(111)-oriented polar orthorhombic Hf0.5Zr0.5O2 (space group Pca2_1) between short-circuited (0001)-oriented ruthenium electrodes, 6-cation-layer film, cation-ordered, strained hcp Ru electrodes matching the film, abrupt single domain, cubic fluorite taken as zero polarization, Ta in place of Ru in the top electrode's first plane, the top interface at the tail of P by PBEsol on r2SCAN+rVV10 geometries (remark: not checked against measurements; an electrode reconstructed) => shift of the top interface's electron barrier from the unmodified interface's -0.51 eV